First-principles data

Al₂CaSi₂O₈ (P2₁)
functional: DFT-r2SCAN
remark: signs depend on the cell's orientation
ionic contribution to the Pockels coefficient r32: -0.42 pm/V
ionic contribution to the Pockels coefficient r61: 0.27 pm/V
ionic contribution to the Pockels coefficient r22: 0.26 pm/V
ionic contribution to the Pockels coefficient r43: -0.10 pm/V
ionic contribution to the Pockels coefficient r52: -0.14 pm/V
ionic contribution to the Pockels coefficient r63: -0.10 pm/V

AgBS₂ (R3c)
functional: DFT-r2SCAN
remark: signs depend on the cell's orientation
ionic contribution to the Pockels coefficient r22: -0.32 pm/V
ionic contribution to the Pockels coefficient r51: 0.60 pm/V
ionic contribution to the Pockels coefficient r13: -0.04 pm/V
ionic contribution to the Pockels coefficient r33: -1.36 pm/V

IO2F (P212121)
functional: r²SCAN and r²SCAN+rVV10
remark: signs depend on the cell's orientation
ionic contribution to the Pockels coefficient r63: 7.77 pm/V
ionic contribution to the Pockels coefficient r52: 6.78 pm/V
ionic contribution to the Pockels coefficient r41: 4.24 pm/V

Tb3WO6(BO3) (P63)
functional: DFT-r2SCAN
remark: signs depend on the cell's orientation
ionic contribution to the Pockels coefficient r33: 1.52 pm/V
ionic contribution to the Pockels coefficient r13: 0.21 pm/V
ionic contribution to the Pockels coefficient r41: -0.11 pm/V
ionic contribution to the Pockels coefficient r51: -0.04 pm/V

CdCu₂SiSe₃S (Cm)
functional: DFT-r2SCAN
remark: signs depend on the cell's orientation
ionic contribution to the Pockels coefficient r42: -0.66 pm/V
ionic contribution to the Pockels coefficient r23: -0.22 pm/V
ionic contribution to the Pockels coefficient r51: 0.85 pm/V
ionic contribution to the Pockels coefficient r13: 0.46 pm/V
ionic contribution to the Pockels coefficient r33: 0.11 pm/V
ionic contribution to the Pockels coefficient r31: 0.06 pm/V

BaAu2SnSe4 (I222)
functional: r²SCAN and r²SCAN+rVV10
remark: signs depend on the cell's orientation
ionic contribution to the Pockels coefficient r41: 2.97 pm/V
ionic contribution to the Pockels coefficient r52: 2.16 pm/V
ionic contribution to the Pockels coefficient r63: 0.30 pm/V

AlGaP₂ (R3m)
functional: DFT-r2SCAN
remark: signs depend on the cell's orientation
ionic contribution to the Pockels coefficient r33: 0.58 pm/V
ionic contribution to the Pockels coefficient r22: -0.44 pm/V
ionic contribution to the Pockels coefficient r13: -0.23 pm/V
ionic contribution to the Pockels coefficient r51: -0.30 pm/V

Al₂CaO₄ (P2₁)
functional: DFT-r2SCAN
remark: signs depend on the cell's orientation
ionic contribution to the Pockels coefficient r22: -1.23 pm/V
ionic contribution to the Pockels coefficient r12: -0.77 pm/V
ionic contribution to the Pockels coefficient r32: -0.52 pm/V
ionic contribution to the Pockels coefficient r52: 0.56 pm/V
ionic contribution to the Pockels coefficient r41: -0.18 pm/V
ionic contribution to the Pockels coefficient r61: 0.16 pm/V